{"compound": "Al7P3As4", "space_group": "R3m", "system": "neutral P vacancy (site 1 of 3), 56-atom cell, from the pure elements", "method": "r²SCAN", "defect formation energy [eV]": 4.5}
{"compound": "tetragonal Mg2Pt9Sb", "space_group": "P4/mmm, No. 123", "system": "neutral vacant Mg site (VMg), vs. pure elements, 24 atoms/cell", "method": "r2SCAN+SOC", "defect formation energy [eV]": 3.4}